Computed values

| compound | symmetry | functional | result | measured |
|---|---|---|---|---|
| α-YSF | P4/nmm | r²SCAN | ε_inf 5.34; ionic dielectric constant 10.2; optical refractive index 2.31; birefringence δ 0.294; reflectance R (hν < E_g) 0.157; electronic dipole polarizability 6.87 Å³ per formula unit | - |
| Ca2ZrO4 | Pbam, no. 55 | r²SCAN | ε_inf 3.83; ionic dielectric constant 14.7; optical refractive index 1.96; birefringence δ 0.092; reflectance R (hν < E_g) 0.105; electronic dipole polarizability 10.7 Å³ per formula unit | - |
| Ba2LaInS5 | Cmc21, no. 36 | r²SCAN and r²SCAN+rVV10 | ε_inf 5.44; ionic dielectric constant 8.85; optical refractive index 2.33; birefringence δ 0.074; reflectance R (hν < E_g) 0.160; electronic dipole polarizability 35.3 Å³ per formula unit | - |
| bixbyite In2O3 | Ia-3, no. 206 | HSE06 | ε_inf 4.04; optical refractive index 2.01; birefringence δ 0.000; reflectance R (hν < E_g) 0.113; electronic dipole polarizability 7.87 Å³ per formula unit | electronic permittivity 3.95, refractive index 2.05 (298 K, at photon energy near the band gap) |